monoclinic Mg₆Tl₃InGa₆ (No. 5) | vdW-DF2 (remark: doubtful: it includes the strain energy of another functional's geometry) | energy of mixing from Mg3In2Ga3 and Mg3Tl2Ga3 in the Immm structure 3.028 meV/atom